Computed values

Q: What does DFT (PBEsol) give for the (11-20) surface of β-MoB2 (R-3m) (4.5 Å film)?
A: The average nearest-neighbour interatomic distance is 1.886 Å, the film thickness measured between the outermost atomic centers is 3.096 Å and the minimum interatomic distance is 1.660 Å.

Task: estimate the DFT (PBEsol) result for a (001)-oriented surface of tetragonal Sc<sub>2</sub>AlN<sub>3</sub> (I4/mmm, tetragonal) (19.5 Å thick film).
Answer: average nearest-neighbour interatomic distance 2.073 Å, film thickness measured between the outermost atomic centers 17.11 Å and minimum interatomic distance 2.028 Å

Q: What does DFT (PBE) give for a (0001)-oriented surface of hexagonal columbium carbide (P6<sub>3</sub>/mmc, hexagonal) (11.1 Å thick film)?
A: The average nearest-neighbour interatomic distance is 2.129 Å, the film thickness measured between the outermost atomic centers is 9.007 Å and the minimum interatomic distance is 2.105 Å.

Task: estimate the DFT (PBE) result for a (001)-oriented surface of monteponite (cadmium monoxide) (21.5 Å thick film).
Answer: average nearest-neighbour interatomic distance 2.387 Å, film thickness measured between the outermost atomic centers 19.14 Å and minimum interatomic distance 2.378 Å

Q: What does DFT (PBE) give for a (110)-oriented surface of L10 NiZn (P4/mmm, tetragonal) (9.6 Å thick film)?
A: The average nearest-neighbour interatomic distance is 2.489 Å, the film thickness measured between the outermost atomic centers is 7.888 Å and the minimum interatomic distance is 2.440 Å.

Task: estimate the DFT (r2SCAN) result for the (001) surface of Pb2SeTe (P-1) (21.8 Å film).
Answer: average nearest-neighbour interatomic distance 3.050 Å, film thickness measured between the outermost atomic centers 21.05 Å and minimum interatomic distance 2.879 Å

Q: What does DFT (r2SCAN) give for a (100)-oriented surface of tetragonal In<sub>5</sub>As<sub>3</sub>Sb<sub>2</sub> (I-4m2, tetragonal) (4.4 Å thick film)?
A: The average nearest-neighbour interatomic distance is 2.656 Å, the film thickness measured between the outermost atomic centers is 3.385 Å and the minimum interatomic distance is 2.587 Å.

Task: estimate the DFT (PBE) result for a (001)-oriented surface of monoclinic Ni<sub>3</sub>Sn<sub>2</sub>Sb<sub>2</sub> (C2/m, monoclinic) (5.2 Å thick film).
Answer: average nearest-neighbour interatomic distance 2.597 Å, film thickness measured between the outermost atomic centers 3.493 Å and minimum interatomic distance 2.584 Å

Task: estimate the DFT (PBE) result for a (010)-oriented surface of orthorhombic SnGeO<sub>4</sub> (Cmmm, orthorhombic) (6.6 Å thick film).
Answer: average nearest-neighbour interatomic distance 1.945 Å, film thickness measured between the outermost atomic centers 6.097 Å and minimum interatomic distance 1.855 Å

Task: estimate the DFT (PBEsol) result for a (001)-oriented surface of monoclinic MnFeGaAs (P2<sub>1</sub>, monoclinic) (9.4 Å thick film) (remark: doubtful).
Answer: average nearest-neighbour interatomic distance 2.366 Å, film thickness measured between the outermost atomic centers 8.070 Å and minimum interatomic distance 2.313 Å

Task: estimate the DFT (PBE) result for a (11-20)-oriented surface of greenockite (cadmium monosulfide) (6.3 Å thick film).
Answer: average nearest-neighbour interatomic distance 2.501 Å, film thickness measured between the outermost atomic centers 4.430 Å and minimum interatomic distance 2.468 Å

Q: What does PBE+D3(BJ) give for a sheet of monoclinic TaSnSe<sub>4</sub> (P2/m, monoclinic) (3L)?
A: The average nearest-neighbour interatomic distance is 2.614 Å, the vertical distance between the top and bottom atoms is 15.05 Å and the average layer spacing d<sub>avg</sub> is 5.942 Å.

Q: What does DFT (PBE) give for a (0001)-oriented surface of hexagonal rhenium (P6<sub>3</sub>/mmc, hexagonal) (4.5 Å thick film)?
A: The average nearest-neighbour interatomic distance is 2.595 Å, the film thickness measured between the outermost atomic centers is 2.042 Å and the minimum interatomic distance is 2.595 Å.

Q: What does PBE+D3(BJ) give for a sheet of rhombohedral GaSbTe<sub>3</sub> (R3m, rhombohedral) (3L)?
A: The average nearest-neighbour interatomic distance is 2.896 Å, the vertical distance between the top and bottom atoms is 26.57 Å and the average layer spacing d<sub>avg</sub> is 9.764 Å.

Task: estimate the DFT (PBEsol) result for the (010) surface of GaAl2P3 (Imm2) (11.6 Å film).
Answer: average nearest-neighbour interatomic distance 2.345 Å, film thickness measured between the outermost atomic centers 10.07 Å and minimum interatomic distance 2.322 Å

Task: estimate the DFT (r2SCAN) result for the (11-20) surface of MgCdSSe (P3m1) (4.2 Å film).
Answer: average nearest-neighbour interatomic distance 2.430 Å, film thickness measured between the outermost atomic centers 2.494 Å and minimum interatomic distance 2.374 Å